| Compound | Space group | Case | Method | Remark | Electron affinity [eV] |
|---|---|---|---|---|---|
| molybdenum dichloride dioxide | Cc, no. 9 | ultrathin sheet, 2 ML | HISS | - | 5.86 |
| Pb3Sn2Se5 | Immm | (010) surface, 9.1 Å film | DFT (PBEsol) | - | 3.82 |
| Cu3InO2 | Cmce, no. 64 | (110) face, 4.6 Å thick film | HSEsol | - | 3.35 |
| ordered Sr0.2Ca0.8S | C2/m, no. 12 | (100) face, 11.6 Å thick film | DFT (PBEsol) | - | 3.00 |
| PbAg2Br4 | C2/m, no. 12 | (110) face, 8.5 Å thick film | SG4 | - | 3.36 |
| AgNa4I5 | R-3m, no. 166 | (11-20) face, 6.7 Å thick film | r2SCAN meta-GGA | - | 2.35 |
| HfS2Cl2 | - | tellurium substitutional on chlorine (Te_Cl) in a sheet, 1 in every 12 substituted | r2SCAN meta-GGA | - | 5.24 |
| ordered Mg0.5Cd0.5I2 | P2/m, no. 10 | ultrathin sheet, 2 ML | TASK | - | 3.40 |
| HgSnS2 | P-3m1, no. 164 | (11-20) face, 5.4 Å thick film | rev-vdW-DF2 | - | 4.79 |
| SrGeV2O8 | C2/m, no. 12 | (100) face, 12.6 Å thick film | r2SCAN meta-GGA | - | 5.38 |
| Ga2In2Se3Te | - | neutral selenium-site vacancy (V_Se) (site 3 of 3) in a sheet, 32-atom simulation cell | vdW-DF2 | doubtful | 4.81 |
| strontium tungstate | Cmc2_1, no. 36 | (110) face, 3.7 Å thick film | r2SCAN meta-GGA | - | 1.40 |